When antiperovskite MgCo3C is calculated with r²SCAN+rVV10, the N(E) within ~0.4 eV of EF is 0.614 states/eV per atom, the near-EF spin polarization is 3.47 % and the highest spin moment of any atom is 0.758 μ_B.
We ran r²SCAN-L on In_{Si} in La2Ni2GeSi (P4mm, no. 99) (substituted fraction x = 1/4) and found that its N(E) within ~0.4 eV of EF is 0.827 states/eV per atom.
We ran hybrid DFT (HSE06) on Ti substituting for Sc in ScTaCr4 (F-43m) (1 in 4) and found that its N(E) within ~0.4 eV of EF is 0.379 states/eV per atom.
When a neutral Mo vacancy (next to 1 Al, 10 Mo and 3 Ti) in TiMo6Al (C2/m) (24-atom cell) is calculated with hybrid DFT (HSE06), the N(E) within ~0.4 eV of EF is 0.651 states/eV per atom.
We ran DFT (LDA) on Pd_{Ni} in Sc5Ni2Sn (Fmmm, no. 69) (substituted fraction x = 1/8) and found that its N(E) within ~0.4 eV of EF is 1.196 states/eV per atom.
When Rh3Co7 (P-6m2, no. 187) is calculated with LDA (VWN), the N(E) within ~0.4 eV of EF is 1.271 states/eV per atom, the near-EF spin polarization is -8.21 % and the highest spin moment of any atom is 1.730 μ_B.
We ran HSE06+D3(BJ) on NbW3S7Te (P3m1, no. 156) and found that its N(E) within ~0.4 eV of EF is 0.185 states/eV per atom.
We ran SOGGA on As_{Co} in hcp cobalt (substituted fraction x = 1/36) and found that its N(E) within ~0.4 eV of EF is 0.999 states/eV per atom, its near-EF spin polarization is -51.73 % and its highest spin moment of any atom is 1.652 μ_B.
We ran SOGGA on Cu_{Ir} in Mg5IrPd4 (P4/mmm, no. 123) (substituted fraction x = 1/4) and found that its N(E) within ~0.4 eV of EF is 0.303 states/eV per atom.
We ran hybrid DFT (HSE06) on Ta_{i}⁰ in Hf2TaMoSi2 (Pmc21, no. 26) (cell size N_atoms = 24) and found that its N(E) within ~0.4 eV of EF is 0.264 states/eV per atom.
We ran DFT (r2SCAN) on a neutral P vacancy (site 3 of 4) in Ta3NbP4 (Pmm2) (32-atom cell) and found that its N(E) within ~0.4 eV of EF is 0.273 states/eV per atom.
When a neutral Rh vacancy (11-fold site) in HfRh6Ge3P (P-6m2) (33-atom cell) is calculated with hybrid DFT (HSE06), the N(E) within ~0.4 eV of EF is 0.311 states/eV per atom.